First-principles data

r2SCAN meta-GGA gives LaRh₆Ge₄ in P-6m2, hexagonal a D(E) averaged from about 0.4 eV below to about 0.4 eV above E_F of 0.396 states/eV per atom.

r2SCAN meta-GGA predicts that S substituting for N in YTaN2 in R-3m (1 in 14) has a D(E) averaged from about 0.4 eV below to about 0.4 eV above E_F of 0.324 states/eV per atom.